Computed values

At the DFT (PBE) level, a (010)-oriented surface of Nb3O8Ti in Cmmm, orthorhombic (6.9-Å-thick slab) shows an average nearest-neighbor distance ⟨dNN⟩ of 1.942 angstrom, a film thickness t from the outermost nuclear positions of 6.409 angstrom and a shortest interatomic contact of 1.884 angstrom.
According to DFT (PBE), the (11-20) surface of YScO3 in P3m1 (5.3 Å film) has an E_surf of 1.31 J/m².
According to DFT (PBEsol), ordered In0.5Ga0.25Al0.25Sb0.75As0.25 in Pmm2, orthorhombic has a heat of formation of -0.10 eV atom⁻¹.
According to PBE+D3(BJ), a (11-20)-oriented surface of CuPt-ordered In0.5Ga0.5Sb (6.6-Å-thick slab) (remark: doubtful: it includes the strain energy of another functional's geometry) has an E_surf of 0.58 J/m².
According to r2SCAN meta-GGA, Mg substituting for Cu in chalcopyrite CuGaSe2 in I-42d (25% Mg) has an a-axis length of 5.700 angstrom, a cell parameter along the c axis of 11.37 angstrom, an average distance from the impurity site to the 4 nearest atoms of 2.568 angstrom and a relative change in volume per atom of 5.740 %.
At the DFT (PBE) level, a (100)-oriented surface of CaCu2Si2 in I4/mmm, tetragonal (6.1-Å-thick slab) shows a D(E) averaged from about 0.2 eV below to about 0.2 eV above EF of 0.352 states/eV per atom.
According to r2SCAN meta-GGA, a tantalum dopant on a tungsten site (site 3 of 4) in ordered W0.875Mo0.125 in C2/m, monoclinic (substitution level 1/21) has an a-axis length of 10.04 angstrom, a lattice parameter b of 3.174 angstrom, a cell parameter along the c axis of 8.979 angstrom, an average distance from the impurity site to the 8 nearest atoms of 2.766 angstrom and a relative change in volume per atom of 0.403 %.
At the DFT (PBE) level, CdCu2La2 in Cmmm, orthorhombic shows a calculated energy gap of 0.00 eV.
According to r2SCAN meta-GGA, a (100)-oriented surface of ordered Sc0.75In0.25N in I4/mmm, tetragonal (9.0-Å-thick slab) has a calculated Eg (direct) of 1.652 eV.
At the PBEsol+U level, ordered Sr2Hf0.5Ti0.5NbO6 in I4/mmm, tetragonal (remark: doubtful: it includes the strain energy of another functional's geometry) shows an enthalpy of mixing ΔH_mix from the P4/mmm end members Sr2TiNbO6 and Sr2HfNbO6 of -2.075 meV/atom.
According to WC, C3NbTaTi in P3m1, trigonal has a D(E) averaged from about 0.4 eV below to about 0.4 eV above EF of 0.317 states/eV per atom.
According to PBE+D3(BJ), a (110)-oriented surface of chalcopyrite CaGeN2 (3.8-Å-thick slab) has an ionization potential (IP) of 4.14 eV.
At the rev-vdW-DF2 level, a thin film exposing the (100) face of AgIn (thickness t ≈ 7 Å (ordered-cell indices), Al substitution at the outermost In sites) shows a work function φ of 4.52 eV.
According to DFT (PBEsol), La2PdPt3Ga3Al3 in P3m1 has a V/N of 18.1 Å^3/atom.
According to r²SCAN+rVV10, a manganese dopant on a nickel site (site 3 of 3) in Co3Fe2Ni3 in Pmmm, orthorhombic (with 16.7% manganese) has a D(E) averaged from about 0.4 eV below to about 0.4 eV above EF of 0.682 states/eV per atom, a spin polarization around the Fermi energy of -61.26 %, a total spin magnetic moment of the cell of 29.17 μ_B and a largest local magnetic moment (spin contribution) of 3.434 μ_B.
According to SevenNet-l3i5 (machine-learned potential), ordered CdS0.6Se0.4 in R3m, rhombohedral has a V/N of 27.7 Å^3/atom.